Calculated properties

ωB97M-V/SMD//B3LYP-D4 with 12 explicit outer waters gives the displacement of 4 H₂O from aqueous [Ce(H₂O)₈]³⁺ by one C₆H₁₂NO₄⁻ anion to form [Ce(C₆H₁₂NO₄)(H₂O)₄]²⁺ (ligand, in any protonation state: bicinate) (remark: this method missed its lab check; the method's mean absolute error on like measurements is 2.5 log units) a log10 of the association constant at 25 °C of 8.4 and a standard reaction Gibbs energy at 25 °C of -48.2 kJ/mol.

PBE0-D3(BJ)/SMD//B3LYP-D4 with no outer waters gives [Ce(H₂O)₈]³⁺ + C₃H₅O₃⁻ ⇌ [Ce(C₃H₅O₃)(H₂O)₇]²⁺ + H₂O in water (ligand, in any protonation state: L-lactate) (remark: the same calculation in ωB97M-V/SMD missed its lab check; the method's mean absolute error on like measurements is 10.0 log units) a log10 of the association constant at 25 °C of 6.1.

r2SCAN-D4/SMD//B3LYP-D4 with 12 explicit outer waters gives the formation of [Cr(NO₃)₂(H₂O)₄]⁺ from [Cr(NO₃)(H₂O)₅]²⁺ and NO₃⁻ with release of H₂O in aqueous solution (ligand, in any protonation state: nitrate) (remark: the same calculation in ωB97M-V/SMD missed its lab check; the method's mean absolute error on like measurements is 2.9 log units) a log10 of the association constant at 25 °C of 3.2.

ωB97M-V/SMD//B3LYP-D4 with no outer waters gives the aqueous equilibrium [Pt(H2O)4]²⁺ + I⁻ ⇌ [PtI(H2O)3]⁺ + H2O (remark: this method missed its lab check; the method's mean absolute error on like measurements is 9.3 log units) a log10 of the association constant at 25 °C of 14.8 and a standard reaction Gibbs energy at 25 °C of -84.3 kJ/mol.

PBE0-D3(BJ)/SMD//B3LYP-D4 with no outer waters gives the aqueous reaction [Pb(H₂O)₆]2+ + C₁₀H₁₂N₂O₈4- ⇄ [Pb(C₁₀H₁₂N₂O₈)]2- + 6 H₂O (ligand, in any protonation state: ethylenediaminetetraacetate) (remark: the same calculation in ωB97M-V/SMD missed its lab check; the method's mean absolute error on like measurements is 10.0 log units) a log10 of the association constant at 25 °C of 41.1.

LC-ωPBE-D3(BJ)/SMD//B3LYP-D4 with no outer waters gives the complexation equilibrium [Ba(H₂O)₉]²⁺ + C₅H₇O₂⁻ ⇌ [Ba(C₅H₇O₂)(H₂O)₇]⁺ + 2 H₂O in water (ligand, in any protonation state: acetylacetonate) (remark: the same calculation in ωB97M-V/SMD missed its lab check; the method's mean absolute error on like measurements is 10.4 log units) a log10 of the association constant at 25 °C of 5.0.

LC-ωPBE-D3(BJ)/SMD//B3LYP-D4 with no outer waters predicts that the aqueous complexation of [Hg(C₂H₇NO)(H₂O)₃]²⁺ by C₂H₇NO yielding [Hg(C₂H₇NO)₂]²⁺ + 3 H₂O (ligand, in any protonation state: ethanolamine) (remark: the same calculation in ωB97M-V/SMD missed its lab check; the method's mean absolute error on like measurements is 10.4 log units) has a log10 of the association constant at 25 °C of 17.2.

LC-ωPBE-D3(BJ)/SMD//B3LYP-D4 with no outer waters predicts that [Ce(H₂O)₈]³⁺ + C₅H₈NO₂⁻ ⇌ [Ce(C₅H₈NO₂)(H₂O)₇]²⁺ + H₂O in water (ligand, in any protonation state: L-prolinate) (remark: the same calculation in ωB97M-V/SMD missed its lab check; the method's mean absolute error on like measurements is 10.4 log units) has a log10 of the association constant at 25 °C of 8.3.

LC-ωPBE-D3(BJ)/SMD//B3LYP-D4 with no outer waters gives the aqueous equilibrium [Pd(CH3N5)(OH)(H2O)2]⁺ + CH2N5⁻ ⇌ [Pd(CH2N5)(CH3N5)(OH)(H2O)] + H2O (ligand, in any protonation state: 5-aminotetrazolate) (remark: the same calculation in ωB97M-V/SMD missed its lab check; the method's mean absolute error on like measurements is 10.4 log units) a log10 of the association constant at 25 °C of 12.8.

PBE0-D3(BJ)/SMD//B3LYP-D4 with 12 explicit outer waters gives [Cr(C₂H₈N₂)(H₂O)₄]³⁺(aq) + C₂H₈N₂(aq) ⇌ [Cr(C₂H₈N₂)₂(H₂O)₂]³⁺(aq) + 2 H₂O (ligand, in any protonation state: ethylenediamine) (remark: the same calculation in ωB97M-V/SMD missed its lab check; the method's mean absolute error on like measurements is 3.3 log units; a structure keeps a stray imaginary mode) a log10 of the association constant at 25 °C of 11.0.

PBE0-D3(BJ)/SMD//B3LYP-D4 with 12 explicit outer waters predicts that the aqueous equilibrium [V(H2O)6]³⁺ + C2H4O7P2⁴⁻ ⇌ [V(C2H5O7P2)(OH)(H2O)3]⁻ + 2 H2O (ligand, in any protonation state: 1-hydroxyethane-1,1-diphosphonate) (remark: the same calculation in ωB97M-V/SMD missed its lab check; the method's mean absolute error on like measurements is 3.3 log units) has a log10 of the association constant at 25 °C of 20.6.

ωB97M-V/SMD//B3LYP-D4 with no outer waters gives the complexation equilibrium [VO(H₂O)₅]²⁺ + C₃H₂O₄²⁻ ⇌ [VO(C₃H₂O₄)(H₂O)₃] + 2 H₂O in water (ligand, in any protonation state: malonate) (remark: this method missed its lab check; the method's mean absolute error on like measurements is 9.3 log units) a log10 of the association constant at 25 °C of 22.6 and a standard reaction Gibbs energy at 25 °C of -129.0 kJ/mol.

PBE0-D3(BJ)/SMD//B3LYP-D4 with no outer waters predicts that the aqueous equilibrium [Co(C2H3O2)2(H2O)4] + C2H3O2⁻ ⇌ [Co(C2H3O2)3(H2O)3]⁻ + H2O (ligand, in any protonation state: acetate) (remark: the same calculation in ωB97M-V/SMD missed its lab check; the method's mean absolute error on like measurements is 10.0 log units) has a log10 of the association constant at 25 °C of 4.5.

LC-ωPBE-D3(BJ)/SMD//B3LYP-D4 with no outer waters predicts that the complexation equilibrium [Cr(C₂H₄NO₂)(H₂O)₄]²⁺ + C₂H₄NO₂⁻ ⇌ [Cr(C₂H₄NO₂)₂(H₂O)₂]⁺ + 2 H₂O in water (ligand, in any protonation state: glycinate) (remark: the same calculation in ωB97M-V/SMD missed its lab check; the method's mean absolute error on like measurements is 10.4 log units) has a log10 of the association constant at 25 °C of 20.9.

ωB97M-V/SMD//B3LYP-D4 with 12 explicit outer waters plus a DLPNO-CCSD(T) correction found without them predicts that the complex-formation step [Pt(C₂H₃O₂)(H₂O)₃]⁺ + C₂H₃O₂⁻ → [Pt(C₂H₃O₂)₂(H₂O)₂] + H₂O in aqueous medium (ligand, in any protonation state: acetate) (remark: the same calculation in ωB97M-V/SMD missed its lab check; the method's mean absolute error on like measurements is 2.3 log units) has a log10 of the association constant at 25 °C of 3.5.

r2SCAN-D4/SMD//B3LYP-D4 with no outer waters predicts that the complexation reaction [CeF₂(H₂O)₆]⁺ + F⁻ → [CeF₃(H₂O)₄] + 2 H₂O in water (remark: the same calculation in ωB97M-V/SMD missed its lab check; the method's mean absolute error on like measurements is 10.1 log units; Ce's f orbital was held fixed, which can move it by several kJ/mol) has a log10 of the association constant at 25 °C of 14.2.

ωB97M-V/C-PCM//B3LYP-D4 with no outer waters predicts that the aqueous-phase conversion of [Fe(H₂O)₆]³⁺ to [Fe(C₄H₂O₄)(H₂O)₄]⁺ by uptake of C₄H₂O₄²⁻ and loss of 2 H₂O (ligand, in any protonation state: maleate) (remark: the same calculation in ωB97M-V/SMD missed its lab check) has a log10 of the association constant at 25 °C of 38.3.

PBE0-D3(BJ)/SMD//B3LYP-D4 with no outer waters gives [Ir(H₂O)₆]³⁺ + C₃H₃N₂⁻ ⇌ [Ir(C₃H₄N₂)(OH)(H₂O)₄]²⁺ + H₂O in water (ligand, in any protonation state: pyrazole) (remark: the same calculation in ωB97M-V/SMD missed its lab check; the method's mean absolute error on like measurements is 10.0 log units) a log10 of the association constant at 25 °C of 36.1.

ωB97M-V/C-PCM//B3LYP-D4 with no outer waters predicts that the complexation equilibrium [Ge(H₂O)₄]²⁺ + C₃H₂O₄²⁻ ⇌ [Ge(C₃H₂O₄)(H₂O)] + 3 H₂O in water (ligand, in any protonation state: malonate) (remark: the same calculation in ωB97M-V/SMD missed its lab check) has a log10 of the association constant at 25 °C of 39.8.

r2SCAN-D4/SMD//B3LYP-D4 with no outer waters predicts that the aqueous complexation of [Ni(C₂H₈N₂)₂(H₂O)₂]²⁺ by C₂H₈N₂ yielding [Ni(C₂H₈N₂)₃]²⁺ + 2 H₂O (ligand, in any protonation state: ethylenediamine) (remark: the same calculation in ωB97M-V/SMD missed its lab check; the method's mean absolute error on like measurements is 10.1 log units) has a log10 of the association constant at 25 °C of 9.3.

ωB97M-V/C-PCM//B3LYP-D4 with no outer waters predicts that the formation of [Ba(H₂PO₄)(H₂O)₈]⁺ from [Ba(H₂O)₉]²⁺ and H₂PO₄⁻ with release of H₂O in aqueous solution (ligand, in any protonation state: phosphate) (remark: the same calculation in ωB97M-V/SMD missed its lab check) has a log10 of the association constant at 25 °C of 1.7.

LC-ωPBE-D3(BJ)/SMD//B3LYP-D4 with no outer waters gives the aqueous-phase ligand exchange [Pb(C₂O₄)(H₂O)₂] + C₂O₄²⁻ → [Pb(C₂O₄)₂]²⁻ + 2 H₂O (ligand, in any protonation state: oxalate) (remark: the same calculation in ωB97M-V/SMD missed its lab check; the method's mean absolute error on like measurements is 10.4 log units) a log10 of the association constant at 25 °C of 8.7.